Computed values

ScRuGa2 (Fm-3m) was studied in DFT-PBE, where its electronic DOS in a window of about ±0.2 eV centered on the Fermi energy equals 0.442 states/eV per atom and its average vF equals 5.225 10⁵ m/s.